DFT results

* AgAs₃O₁₂PbZn₂ (2 2 1̄) (C2/c): r²SCAN (remark: may be polar) γ_surf 0.59 J/m2
* CoPdPt₂ intermetallic (P4/mmm), (1 0 1) slab: r²SCAN γ_surf 1.90 J/m2
* C₄NTi₄W (101̄1) (P6₃/mmc): r²SCAN γ_surf 2.62 J/m2
* BeCuLiS₄Sn (1 0 1) (I4̄): r²SCAN γ_surf 0.54 J/m2
* barium lead sulfide BaPb₃S₄ (Pm3̄m), (2 1 0) slab: r2SCAN+rVV10 γ_surf 0.46 J/m2
* As₂S₉ (2 1 1) (I2₁3): r2SCAN+rVV10 (remark: perhaps lowered by a distortion) γ_surf 0.11 J/m2
* S₃SbSc (0 0 1) (Pnma): r²SCAN γ_surf 0.10 J/m2
* nickel palladium germanide NiPdGe (P6₃/mmc), (101̄2) slab, spin-unpolarized: GGA-PBEsol (remark: perhaps lowered by a distortion) γ_surf 1.41 J/m2
* Zr12ZnAl3 (Im-3m), (111) surface: r²SCAN γ_surf 1.80 J/m2
* cobalt indium telluride CoInTe₂ (C2), (3 0 1̄) slab: r2SCAN+rVV10 γ_surf 0.51 J/m2
* yttrium gallium nitride YGaN₂ (Pna2₁), (3 2 0) slab: r²SCAN γ_surf 1.39 J/m2
* Cu₅Pb₂Sn₄ intermetallic (P3̄m1), (0001) slab: r2SCAN+rVV10 γ_surf 0.49 J/m2
* lanthanum aluminum carbide LaAl₃C₃ (P6₃mc), (101̄1) slab: r²SCAN (remark: may be polar) γ_surf 1.50 J/m2
* lead platinum titanium oxide Pb₇PtTi₁₆O₄₀ (Amm2), (0 0 1) slab: r²SCAN γ_surf 0.46 J/m2
* Ge₆SbSc₂Te₁₂Y (0 2 1) (C2/m): r2SCAN+rVV10 γ_surf 0.42 J/m2
* CuAu-ordered copper gallium sulfide (0 0 1) (P4̄m2): r2SCAN+rVV10 γ_surf 0.66 J/m2
* HfMo₇ intermetallic (C2/m), (1 1 2̄) slab: r²SCAN γ_surf 2.98 J/m2
* ClN₄₇W₂₄ (0 1 1̄) (P1): r²SCAN γ_surf 1.29 J/m2
* AsCo₃GaSiTa₃ (0 0 1) (C222₁), spin-unpolarized: r²SCAN γ_surf 2.92 J/m2
* cobalt aluminide (CoAl) (Imma), (0 1 1) slab: r²SCAN γ_surf 2.23 J/m2
* ScNiGa5 (P4/mmm), (113) surface, no spin: r²SCAN γ_surf 1.06 J/m2
* Nb₁₀ZnAl₄ intermetallic (I4/m), (1 0 1) slab: r²SCAN γ_surf 2.27 J/m2
* palladium aluminum germanide Pd₃Al₄Ge (R3m), (101̄1) slab: r²SCAN γ_surf 1.37 J/m2
* Ge₂P₄Si (1 0 1) (I4̄2m): r²SCAN (remark: perhaps lowered by a distortion) γ_surf 0.78 J/m2